{"formula": "Zr at the coincidence interface of Cu(001) with TiN(001)", "case": "one solute atom per 0.83 nm², matched at 13:9 surface cells, rotated by 33.7°, TiN strained by 1.5% and 1.5%", "xc": "PBEsol", "remark": "the same calculation in r2SCAN missed its lab check; an idealized interface, with no sites tried inside the TiN", "solute-induced change in the work of separation per solute atom in the Rice-Wang model, solute on the Cu side after fracture (negative = embrittling) [eV]": 0.95}
{"formula": "B at the coincidence interface of Ru(0001) with β-Si3N4(0001)", "case": "one solute atom per 1.58 nm², matched at 25:3 surface cells, rotated by 30°, Si3N4 strained by 2.6% and 2.6%", "xc": "r²SCAN", "remark": "this method missed its lab check; an idealized interface, with no sites tried inside the Si3N4; a lower, rearranged form isn't counted; the fracture surfaces are metastable; includes a transfer of charge that parted faces wouldn't have", "solute-induced change in the work of separation per solute atom in the Rice-Wang model, solute on the Si₃N₄ side after fracture (negative = embrittling) [eV]": 0.55, "change in work of separation per unit area, solute on the Si₃N₄ fracture surface [J/m²]": 0.06}
{"formula": "interfacial B in the Rh(111)/SiO₂(0001) coincidence interface (crystalline SiO₂, α-quartz structure, O-terminated)", "case": "0.81 nm² of interface per solute atom, surface cell ratio 13:4, relative rotation 13.9°, residual SiO₂ strain -1.5% / -1.5%", "xc": "PBEsol", "remark": "the same calculation in r2SCAN missed its lab check; an idealized interface, with no sites tried inside the SiO2; a lower, rearranged form isn't counted; the fracture surfaces are metastable; the bare oxygen-rich face may have a lower form", "solute-induced change in the work of separation per solute atom in the Rice-Wang model, solute on the Rh side after fracture (negative = embrittling) [eV]": 1.26}
{"formula": "substitutional In on Cu sites at the (112)[11̄0] symmetric tilt grain boundary of θ-phase CuAl₂", "case": "A = 0.83 nm² per solute", "xc": "PBEsol", "remark": "not checked against measurements; a lower, rearranged form isn't counted; the fracture surfaces are metastable", "change in ideal work of separation per segregant atom, Rice-Wang thermodynamic model, segregant at its most favourable site on either fracture surface (negative if embrittling) [eV]": -1.57}